Simulation summary

| compound | symmetry | case | method | computed band gap [eV] |
|---|---|---|---|---|
| wolframite-type scandium tantalate | P2/c | - | DFT-PBEsol | 4.07 |
| tungsten mononitride | P63/mmc | keeping the NbN lattice | r²SCAN-L | 0.00 |